r²SCAN predicts that HfV2H4 (I41/a, tetragonal) has a D(EF) with spin-orbit interaction of 0.44 per eV per atom and a cohesive energy Ec including the spin-orbit interaction of 3.87 eV atom⁻¹.
r²SCAN gives AgMnUSe4 (Imma) a D(EF) with spin-orbit interaction of 0.36 per eV per atom.